Zn3SeTe2 in I-4m2, -1.2% uniaxial strain along [001]
functional: PBE0@PBE
calculated E$_{g}$^dir: 2.731 eV

Ge$_{3}$Si$_{3}$N$_{8}$ in R$\bar{3}$m, uniaxially strained by +3.6% along [1$\bar{1}$00]
functional: HSE06@PBE
calculated E$_{g}$^dir: 2.666 eV

LiAuRe2O8 in I-4
functional: HSE06@PBE
calculated E$_{g}$^dir: 2.459 eV

HgZnPI in Pmm2, +1% equibiaxial strain in (001)
functional: HSE06@PBE
calculated E$_{g}$^dir: 2.087 eV

HfMoO5 in C2/m, -1.6% uniaxial strain along [100]
functional: HSE06@PBE
calculated E$_{g}$^dir: 3.743 eV

MoSTe in R3m
functional: r2SCAN+rVV10
calculated E$_{g}$^dir: 1.521 eV

Ga$_{3}$AlP$_{2}$As$_{2}$ in Pmm2, +2% uniaxial deformation along [001], cell otherwise fixed
functional: HSE06@PBE
calculated E$_{g}$^dir: 1.694 eV

Cs$_{3}$ZnCl$_{5}$ in I4/mcm, +1.5% uniaxial deformation along [100], cell otherwise fixed
functional: GGA-PBE
calculated E$_{g}$^dir: 4.623 eV